Calculated properties

alpha-B2O3 [P3121]
functional: r²SCAN+rVV10
mass density: 2.60 g/cm^3
energy relative to competing phases: -1297 meV per atom
atomization energy per atom: 6.81 eV/atom
observed: density = 2.56 g/cm³ (B2O3-I (hexagonal)), cohesive energy = 6.4718 eV per atom (hexagonal, 0 K)

Pd$_{16}$O [I$\bar{4}$3m, No. 217]
functional: r2SCAN meta-GGA
mass density: 11.35 g/cm^3
atomization energy per atom: 3.99 eV/atom
N(E$_{F}$): 1.347 per eV per atom